First-principles data

| formula | space group | system | method | core-level binding energy referenced to the VBM [eV] | BE shift [eV] | core-level shift excluding final-state screening [eV] | screening correction to the initial-state core-level shift [eV] |
|---|---|---|---|---|---|---|---|
| Sr2Ta2O7 | Cmcm | XPS O 1s signal, reference: IrO2, in space group 136 | r²SCAN | 528.02 | -1.98 | -3.53 | 1.55 |